First-principles data

## As2Se3 (space group Pnma)
r²SCAN+rVV10 and r²SCAN results
electron Frohlich coupling: 1.13
electron polaron binding: 17 meV
mean longitudinal polar phonon: 16 meV

## tetragonal BaMg2O7Sn2 (space group I4/mmm, tetragonal)
r2SCAN meta-GGA results
electron Frohlich coupling: 1.65
electron polaron binding: 107 meV
electron polaron mass: 0.44 m_e
hole Frohlich coupling: 4.19
hole polaron binding: 280 meV
mean longitudinal polar phonon: 63 meV

## monoclinic CuS3SnY (space group P21/m, monoclinic)
r2SCAN meta-GGA results
electron Frohlich coupling: 1.65
electron polaron binding: 51 meV
electron polaron mass: 1.2 m_e
hole Frohlich coupling: 1.56
hole polaron binding: 48 meV
hole polaron mass: 1.2 m_e

## rhombohedral AlAsCdSe (space group R3m, rhombohedral)
r²SCAN+rVV10 and r²SCAN results
electron Frohlich coupling: 0.271
electron polaron binding: 8.5 meV
electron polaron mass: 0.12 m_e
hole Frohlich coupling: 0.572
hole polaron binding: 18 meV
hole polaron mass: 0.57 m_e

## tetragonal BaCu2Se2 (space group I4/mmm, tetragonal)
r2SCAN meta-GGA results
electron Frohlich coupling: 0.999
electron polaron binding: 19 meV
electron polaron mass: 0.33 m_e
mean longitudinal polar phonon: 19 meV

## BaYAgF6 (space group P-31c)
r2SCAN meta-GGA results
electron Frohlich coupling: 6.81
mean longitudinal polar phonon: 29 meV

## triclinic Ca4O19P6 (space group P-1, triclinic)
r2SCAN meta-GGA results
electron Frohlich coupling: 3.25
electron polaron binding: 186 meV
electron polaron mass: 1.1 m_e
hole Frohlich coupling: 23.4
mean longitudinal polar phonon: 55 meV

## monoclinic Ca3O9Si2Sn (space group P21/c, monoclinic)
r2SCAN meta-GGA results
electron Frohlich coupling: 2.47
electron polaron binding: 162 meV
electron polaron mass: 0.88 m_e
mean longitudinal polar phonon: 63 meV

## monoclinic Ca2O12Si4Zr (space group P21/m, monoclinic)
r2SCAN meta-GGA results
electron Frohlich coupling: 3.60
electron polaron binding: 241 meV
electron polaron mass: 1.9 m_e
hole Frohlich coupling: 9.51
mean longitudinal polar phonon: 63 meV

## MgZn2S3 (space group Imm2)
r2SCAN meta-GGA results
electron Frohlich coupling: 0.657
electron polaron binding: 30 meV
electron polaron mass: 0.25 m_e
hole Frohlich coupling: 1.43
hole polaron binding: 66 meV
hole polaron mass: 1.3 m_e

## orthorhombic CaO6SrTi2 (space group Pmc21, orthorhombic)
r2SCAN meta-GGA results
electron Frohlich coupling: 2.28
electron polaron binding: 197 meV
mean longitudinal polar phonon: 84 meV

## rhombohedral F6InP (space group R-3m, rhombohedral)
r2SCAN meta-GGA results
electron Frohlich coupling: 10.3
hole Frohlich coupling: 16.5
mean longitudinal polar phonon: 21 meV